First-principles data

formula  case  functional  remark  result
atomic H adsorbed on Si-terminated Mo3Si(110) precovered with 17.7 Mo per nm²  1.35 nm² cell  r2SCAN+rVV10//rev-vdW-DF2  the same calculation in rev-vdW-DF2 missed its lab check on clean surfaces  E_f [reference species: H2(g)] -1.18 eV; change in E_ads with respect to the pristine surface (positive = less strongly bound) -1.04 eV
Si2H6 on Si-terminated tetragonal MoSi2(112) with 9.7 CO nm⁻² preadsorbed  A = 1.24 nm²  optB88-vdW//rev-vdW-DF2  the same calculation in rev-vdW-DF2 missed its lab check on clean surfaces; the surface itself rearranges; the layer has a lower arrangement that the search missed; may include a further rebuilding of the surface  adsorbate binding energy (negative = attractive) -0.49 eV; change in E_ads with respect to the pristine surface (positive = less strongly bound) -0.03 eV
non-crystalline In–Ga–Zn oxide with [In]:[Ga]:[Zn] = 1:4:1  O atom (bonded to 1 In, 2 Ga and 1 Zn; 2.65 Å from the defect) at interstitial H (charge -1; as a hydroxyl; nearest metals Ga at 2.5 Å, In at 2.7 Å, In at 2.8 Å, In at 3.2 Å and Ga at 3.2 Å)  r2SCAN  such values missed their lab check; a learned potential made the glass; metals trap two of the electrons, and in HSE06 such forms are almost never as stable as charge +1  ¹⁷O quadrupole coupling C_Q (eQV_zz/h) -3.24 MHz; η (EFG) 0.40
polar orthorhombic (Pca21) Hf0.5Zr0.5O2 with Sn on 6.25% of the cation sites  (111) film at +2% biaxial strain, one quasi-random Hf15Zr15Sn2O64 cell, uniform polarization reversal with the polar and spacer layers swapping roles  r2SCAN+rVV10  this method missed its lab check; another path to the same state is lower; real films switch at far lower fields  intrinsic coercive field from max. dE/dP along the path, forward switching 11.1 MV/cm; intrinsic coercive field from the maximum slope of the switching path, backward 11.2 MV/cm